DFT-r2SCAN gives Ga2Sr3O6 [I4/mmm, tetragonal] a density of 5.52 g/cm3, an energy above the lowest-energy combination of other phases of 15 meV per atom and a crystal binding energy relative to isolated atoms of 5.18 eV per atom. rev-vdW-DF2 gives ZrSnB2O6 [R-3, rhombohedral] a density of 4.45 g/cm3 and an energy above the lowest-energy combination of other phases of 54 meV per atom. Boltzmann equation in r2SCAN+rVV10, with Mg's mass set to 200.6 gives Zn2MgTe3 [Cc, monoclinic] (temperature: 300, grain: 20, mass of: Mg, mass: 200.6) a 4-phonon to total scattering rate ratio τ_4ph⁻¹/τ_tot⁻¹ for heat-carrying modes with one element's mass rescaled (phonon BTE, r2SCAN, 300 K) of 14.2 %, a phonon mean free path at 50% cumulative lattice thermal conductivity at 300 K (BTE, r2SCAN, one element's mass changed) of 195.0 nm, a κ_L along a at 300 K (BTE, r2SCAN, one element's mass modified) of 5.42 W/m·K, a κ_L along b at 300 K (r2SCAN, phonon BTE, modified mass for one element) of 4.64 W/m·K, a phonon thermal conductivity in the c direction at 300 K from the BTE with r2SCAN force constants and one element assigned a different mass of 5.19 W/m·K and a direction-averaged κ_L (20 nm grains, 300 K, r²SCAN phonon BTE, one element's mass changed) of 1.19 W/m·K. TASK gives Mo2Ta2O11 [R-3m, rhombohedral] a calculated min. direct gap minus E_g (TASK mGGA) of 0.00 eV. DFT-HSE06 predicts that MoLaO4 [C2/c, monoclinic] has a calculated minimum direct energy gap of 1.42 eV, a calculated SOC-corrected band gap of 1.41 eV, a density of 6.05 g/cm3 and an energy above the lowest-energy combination of other phases of 19 meV per atom. r2SCAN+D4 gives the (10-12) surface plane of Cu2SiSe3 [P3_1, trigonal] (remark: may be polar) a surface energy σ of 0.6 J/m^2. DFT-r2SCAN gives the (11-26) surface of MgHfO3 [R3c] a surface energy σ of 1.9 J/m^2. LDA against the same mixture relaxed again gives OsW2B2 [Pnnm, orthorhombic] (compare: mixture) a LDA decomposition energy (compound minus competing-phase mixture) of 40 meV per atom.